- B2 NiAl (Pm-3m): PBE+rVV10L density of states N(E) averaged over approximately E_F ± 0.2 eV 0.422 states/eV per atom, mean magnitude of the group velocity on the Fermi surface 6.943 10⁵ m/s
- CsCl-type RuTi: DFT-LDA density of states N(E) averaged over approximately E_F ± 0.2 eV 0.271 states/eV per atom, mean magnitude of the group velocity on the Fermi surface 6.799 10⁵ m/s
- NbOS (Cmmm): PW91 density of states N(E) averaged over approximately E_F ± 0.2 eV 0.506 states/eV per atom
- body-centered cubic Sr: DFT (PBEsol) density of states N(E) averaged over approximately E_F ± 0.2 eV 1.133 states/eV per atom, mean magnitude of the group velocity on the Fermi surface 2.943 10⁵ m/s, arithmetic mean of the Voigt and Reuss shear moduli 7.45 GPa, E_VRH 18.75 GPa, C11 15.80 GPa, C12 11.57 GPa; vs lab value: Sr (fcc, Fm-3m): Young's modulus 16 GPa; Sr (α (A1), Fm-3m): shear modulus 6.03 GPa (298 K)
- InGa3N3As (P3m1): r2SCAN meta-GGA density of states N(E) averaged over approximately E_F ± 0.2 eV 0.109 states/eV per atom
- NiAl2 (P-3m1), [0001] axis strained uniaxially by -1.6%: r2SCAN meta-GGA density of states N(E) averaged over approximately E_F ± 0.2 eV 0.383 states/eV per atom
- Zr2AgIn (P4mm): r2SCAN+SOC density of states N(E) averaged over approximately E_F ± 0.2 eV 0.755 states/eV per atom, mean magnitude of the group velocity on the Fermi surface 3.624 10⁵ m/s
- ScNbS4 (P2/m), (100) in-plane biaxial strain of +2.25%: DFT-LDA density of states N(E) averaged over approximately E_F ± 0.2 eV 0.129 states/eV per atom
- Bi-IV (Cmce), +5.4% shear strain between [010] and [100]: TPSS (remark: doubtful: the k-mesh, or the interpolation on it, may be too coarse) density of states N(E) averaged over approximately E_F ± 0.2 eV 0.548 states/eV per atom
- Fe5Pt3Ni2 (P4/mmm): TPSS density of states N(E) averaged over approximately E_F ± 0.2 eV 0.646 states/eV per atom, DOS spin polarization near E_F -50.62 %, largest atomic spin magnetic moment 2.976 μB
- Pb3GeSn2 (P3m1), at a pressure of 4 GPa: DFT (PBE) density of states N(E) averaged over approximately E_F ± 0.2 eV 0.172 states/eV per atom
- Cu2Cd2N (P4/mmm): r2SCAN meta-GGA density of states N(E) averaged over approximately E_F ± 0.2 eV 0.360 states/eV per atom
- CdRuAs2 (R3m): DFT (PBE) density of states N(E) averaged over approximately E_F ± 0.2 eV 0.834 states/eV per atom, mean magnitude of the group velocity on the Fermi surface 3.548 10⁵ m/s
- Co2NiSn (F-43m): DFT-LDA density of states N(E) averaged over approximately E_F ± 0.2 eV 1.578 states/eV per atom, mean magnitude of the group velocity on the Fermi surface 1.740 10⁵ m/s, DOS spin polarization near E_F -64.49 %, largest atomic spin magnetic moment 1.254 μB
- CuGaAl (Fmmm), (001) in-plane biaxial strain of +3%: DFT (PBEsol) density of states N(E) averaged over approximately E_F ± 0.2 eV 0.352 states/eV per atom, energy relative to the unstrained structure 13.40 meV/atom, half-trace of the in-plane stress tensor (compression negative) 4.157 GPa
- Ta2CrAg2 (Fmmm), at 7.5 GPa: DFT (PBE) density of states N(E) averaged over approximately E_F ± 0.2 eV 0.721 states/eV per atom, DOS spin polarization near E_F 8.53 %, largest atomic spin magnetic moment 3.419 μB